- Au2P7 in C2/m: DFT (r2SCAN) density 5.61 g/cm^3, formation energy ΔEcp relative to the most competing phases 5 meV/atom, cohesive energy 3.49 eV per atom